First-principles data

optB88-vdW//rev-vdW-DF2 predicts that the reaction CH3CH2I* → CH3CHI* + H* on Mo(110) precovered with 2.3 (Cp) per nm² (1.75 nm² cell) (remark: the same calculation in rev-vdW-DF2 missed its lab check on clean surfaces' barriers; only an estimate, as no saddle converged; a reactant or product has no intact minimum; further bonds break past the saddle) has an activation energy from the adsorbed reactant of 0.41 eV.
RPBE on r2SCAN geometries gives Al migration by the vacancy mechanism in ZrSi2 [Cmcm] (on Si's site, paired with a vacancy of Si, axes c < a < b) (remark: the same calculation in r2SCAN missed its lab check) an extrinsic diffusion activation energy (fixed vacancy concentration) of 1.23 eV.
ωB97M-V/C-PCM//B3LYP-D4 gives the aqueous reaction HOCl + H15FOSi10 (SMILES O[Si]1(F)[SiH]2[SiH2][SiH]3[SiH2][SiH]([SiH2]2)[SiH2][SiH]1[SiH2]3) → HCl + H15FO2Si10 (SMILES O[Si]1(F)O[SiH]2[SiH2][SiH]3[SiH2][SiH]([SiH2]2)[SiH2][SiH]1[SiH2]3) (1 M undissociated species in pure water, implicit solvent only) (remark: checked against only a few measurements) a ΔG at 25 °C of -437.0 kJ mol⁻¹.
ωB97X-D3(BJ) predicts that the homogeneous gas reaction in which RhCl(CO)2 oxidatively adds GeH4 to afford RhH(GeH3)Cl(CO)2 has a q(Rh) (Hirshfeld, reactant 1) of 0.27 e, a reacting Ge-H bond distance in reactant 2 of 1.53 Å, a Ge-H Mayer BO (reacting bond, reactant 2) of 0.96 and a Ge Hirshfeld charge (reactant 2) of 0.24 e.
binary-encounter-Bethe (BEB) theory on G0W0 levels//ωB97X-D3(BJ) gives gaseous InMe2(OCH2CF3) (name: dimethyl(2,2,2-trifluoroethoxo)indium) (remark: not checked against measurements) a total electron impact ionisation cross-section at 70 eV of 19.3 Å², a total electron impact ionisation cross-section at 100 eV of 19.7 Å², a total electron impact ionisation cross-section at 200 eV of 16.8 Å², a total electron impact ionisation cross-section at 500 eV of 10.6 Å² and a total electron impact ionisation cross-section at 1000 eV of 6.61 Å².
GGA-PBEsol predicts that cubic tungsten (W) [Pm-3n] (A15-type, [100] tensile loading, transverse and shear stresses relaxed) (remark: the same calculation in r2SCAN missed its lab check; in r2SCAN an instability sets in before the peak) has an ideal tensile strength (first maximum of the true stress) of 49.4 GPa.
HSE gives Os substituting for Ga in zinc-blende gallium arsenide [F-43m] (charge 0, spin 1/2, about C3v symmetry, nucleus: As with 4 Ga at 2.45 to 2.46 Å, 6.24 Å from the atom with the most spin, mean of 3 alike) (remark: sensitive to the k-mesh; the isotropic part lacks core polarization; in a test radical the isotropic part was over 25% off the all-electron value) a ⁷⁵As principal hyperfine coupling constant of smallest magnitude of 55.9 MHz, a ⁷⁵As A-tensor principal value (second largest in magnitude) of 56.8 MHz and a ⁷⁵As hyperfine principal component A_zz (largest in magnitude) of 73.3 MHz.
rev-vdW-DF2 gives an ordered monolayer of the carboxylic acid C12H22O2 (R-COOH → RCOO* + ½ H2, R = undec-10-enyl) on Ta(110) (clean surface) (packing density 4.35 molecules/nm², 1 per supercell) (remark: this kind of calculation missed its lab check; such tilts were far too large; a carboxylate has bent over, and binds through its carbon too) a chain tilt angle from the surface normal of 38 deg.
RPBE on r2SCAN geometries predicts that yttrium interstitial in amorphous W4N (largest interstitial voids as initial sites, relaxed, arithmetic mean over sites) (remark: the same calculation in r2SCAN missed its lab check; a learned potential made the glass; single hops understate the barrier to diffusion) has a lowest single-hop migration barrier of 2.36 eV and a solution energy at the transition state of the lowest-barrier hop (bulk Y reference) of 2.77 eV.
RPBE//rev-vdW-DF2 gives the CCHCC* → CCHC* + C* step on the Si-terminated (210) surface of HfSi (axes b < c < a) an activation energy from the adsorbed reactant of 1.30 eV.
r²SCAN gives an O atom (bonded to 2 In and 2 Ga; 3.40 Å from the defect) at interstitial H (charge +1; as a hydroxyl; nearest metals Ga at 2.3 Å, Ga at 2.5 Å, Ga at 2.6 Å, In at 2.8 Å and In at 2.9 Å) in amorphous oxide of In and Ga in the atomic ratio 1:2 (remark: such values missed their lab check; a learned potential made the glass) a C_Q (e²qQ/h) of ¹⁷O of 1.59 MHz and a quadrupolar asymmetry parameter η_Q of 0.29.
ωB97M-V//r2SCAN+rVV10 gives the ligand transfer F* + BBr3 → Br* + BFBr2, which hands Br to a top Zn atom (originally bonded to 5 F) on (110) surface of ZnF2 (A = 1.65 nm² per surface cell) (remark: r2SCAN+rVV10 missed its lab check on barriers; a higher saddle may lie on the way; a lower path may exist; a more strongly bound state lies off this path; the product has a lower form) an overall energy barrier, desorption included (largest energy rise from any state to any later state) of 0.84 eV.
r2SCAN+rVV10 with HSE06 band edges gives As substituting for Ge in triclinic ordered GeSe0.25S0.75 [P-1] (chemically ordered alloy, 2i position bonded to 2 sulfur and 1 selenium atoms at 2.47 Å on average, referenced to the pure elemental phases) (remark: not checked against measurements) a defect formation energy E^f for a mid-gap Fermi level of 0.94 eV and a favored charge state for the Fermi level at the gap center of 1 e.
r2SCAN+rVV10 predicts that an Al atom (bonded to 3 Cl, and to O of the surface) of intact adsorbed AlCl3 on low quartz SiO2(10-10) with 7.6 vicinal hydroxyls per nm² (surface coverage 0.76 nm⁻²) has a shortest Al-Cl bond distance of 2.10 Å, a d_max(Al–Cl) of 2.13 Å, a length of the Al-O bond to the substrate of 1.85 Å and a vertical offset Δz from the highest non-H atom of the pre-adsorption surface of 1.7 Å.
r2SCAN+rVV10 gives Ta(NtBu)(NEt2)3 adsorbed on hydroxylated β-Ga2O3(010), with 5.8 terminal OH and 5.8 bridging OH per nm² (molecular adsorption, coverage 0.49 nm⁻²) (remark: at best metastable, as a reacted form is lower in r2SCAN+rVV10) a shortest adsorbate–surface Ta–O distance of 2.44 Å, a shortest O-H···N hydrogen bond length, from surface H to acceptor N of 1.87 Å, a largest change in Ta-N bond length on adsorption of 0.047 Å and a largest change in C-N bond length on adsorption of 0.018 Å.
rev-vdW-DF2 predicts that the reaction Rh(CH2CHCHCH2)(Cp)* → Rh(CH2CHCHCH2)* + (Cp)* on Rh(111) precovered with 1.9 (Cp) per nm² (lateral cell area: 1.57 nm²) (remark: this method missed its lab check on clean surfaces' barriers; no saddle, as the path falls straight to the products; the top lies below the separated reactants or products) has a highest energy on the proposed pathway, relative to the vapor-phase reactant of -1.68 eV.
HSE06 ΔSCF on r2SCAN geometries gives a hydroxyl's O at interstitial H (charge -1; with two electrons trapped on metals) in amorphous oxide of Ga and Zn in the atomic ratio 1:2 (remark: a learned potential made the glass; some sites may ionize in a larger cell; some sites aren't minima in HSE06; most sites include a lasting rearrangement of the glass; most sites are probably less stable than at charge +1) a 1σ spread of the O 1s core-level binding-energy shift over 32 sites of 0.57 eV.
optB88-vdW//rev-vdW-DF2 gives the surface reaction MoCl5* + SiH3* → MoCl4* + SiH3Cl* on the mixed Mo/Si-terminated (110) surface of tetragonal MoSi2 (remark: the same calculation in rev-vdW-DF2 missed its lab check) an activation barrier with respect to the separately adsorbed reactants of 0.59 eV.
rev-vdW-DF2//r2SCAN+rVV10 predicts that the reaction H(g) + NH2* → NH* + H2(g) (abstraction by a radical) at a surface Si atom on otherwise H-covered 2×1 surface of 3C-SiC(001) (neighbouring Si atom carrying H, lateral cell area 1.52 nm²) (remark: not checked against measurements) has an energy of the separated products relative to the separated reactants of -0.35 eV, a reaction energy from separated reactants to adsorbed products, before desorption of -0.42 eV and an energy needed to release the adsorbed product into the gas phase of 0.06 eV.
ωB97M-V/SMD//B3LYP-D4 gives hydrolysis of the Ge–Si bond in the SiGe cluster model GeH2(SiH3)-SiH3 by H2O in aqueous solution (microsolvated by 6 additional waters, in pure water, direct adduct-free channel) (remark: this method missed its lab check; no saddle was found, so a constrained structure stands in for it) an electronic energy of the first transition state relative to the separated reactants (Ge-O forms, Ge-Si breaks and 2 H transfers) of 144.8 kJ/mol.
r²SCAN gives an O atom (bonded to 2 Ga and 1 Zn; 2.80 Å from the defect) at two interstitial H from a split H2 (charge 0; as one H on metal and a hydroxyl; the metals nearest to either H are Zn at 1.6 Å, Ga at 2.4 Å, Zn at 2.5 Å, Ga at 2.6 Å and Zn at 2.7 Å) in InGaZnO4 (amorphous, low density, 5.53 g/cm³) (remark: not checked against measurements; a learned potential made the glass; with the core hole its sign may differ) an initial-state O 1s core-level shift (CLS) from the mean O binding energy in the defect-free film of -0.25 eV and an O 1s binding energy shift without final-state effects, relative to the same atom in the absence of the defect of 0.24 eV.
r2SCAN ΔSCF on r2SCAN+rVV10 geometries predicts that a C atom (bonded to 2 H, N and C) of intact adsorbed HNEtMe on Ru(0001)-(2×2) with 0.25 ML of O in hcp sites (surface coverage 0.99 nm⁻²) (remark: its lab check passed, but had no case like this) has a C 1s core-level binding energy relative to E_F (calibrated against one experimental peak) of 285.41 eV.
harmonic transition-state theory on RPBE//rev-vdW-DF2 gives TaI5* → TaI4* + I* on TaSi2(10-12), Si-terminated, 3.9 N(CH3)2 nm⁻² precoverage (lateral cell area: 1.53 nm²) (remark: an adsorbed state may be short-lived; it may split as it lands; the surface itself rearranges; may be too fast, as any rise to the separated fragments isn't counted) a log10 of the forward rate constant in s⁻¹ at 200 °C of -3.5, a log10 of the forward rate constant in s⁻¹ at 300 °C of -0.7 and a log10 of the forward rate constant in s⁻¹ at 400 °C of 1.3.
rev-vdW-DF2 predicts that the band of the rock of SH2 bonded to Zn (mixed with the wag of SH2 bonded to Zn; the higher in wavenumber of 2 such; one mode per cell) at the reacting site after the step S-H* + HfCl4 → S-HfCl3* + HCl on zinc-blende ZnS(110), with one H2S for each top Zn, a third of them split into SH and H (1.2 nm² cell) (remark: not checked against measurements; the product may have lower forms) has a per-cell infrared absorption intensity for light polarized normal to the surface of 0.1 km/mol.